r²SCAN gives Ca2MgZn4Al3 (space group P-4m2) a shear modulus G of 25.9 GPa, an elastic modulus of 67.7 GPa, a Poisson's ratio of 0.30, a theoretical density of 3.70 g cm⁻³, a hydrostatic bulk modulus of 57.6 GPa and a Ranganathan–Ostoja-Starzewski anisotropy index of 0.39.

r²SCAN gives Zr5In4Ga (space group P4/mmm) a shear modulus G of 55.8 GPa, an elastic modulus of 142 GPa, a Poisson's ratio of 0.27, a theoretical density of 7.68 g cm⁻³, a hydrostatic bulk modulus of 102 GPa and a Ranganathan–Ostoja-Starzewski anisotropy index of 0.70.

r²SCAN predicts that Ca2Ag2Au3 (space group C2/m) has a shear modulus G of 23.7 GPa, an elastic modulus of 64.2 GPa, a Poisson's ratio of 0.35, a theoretical density of 9.74 g cm⁻³, a hydrostatic bulk modulus of 72.8 GPa and a Ranganathan–Ostoja-Starzewski anisotropy index of 0.29.

r²SCAN predicts that SrPt3Al9 (space group R32) has a shear modulus G of 71.0 GPa, an elastic modulus of 176 GPa, a Poisson's ratio of 0.24, a theoretical density of 6.47 g cm⁻³, a hydrostatic bulk modulus of 113 GPa and a Ranganathan–Ostoja-Starzewski anisotropy index of 0.11.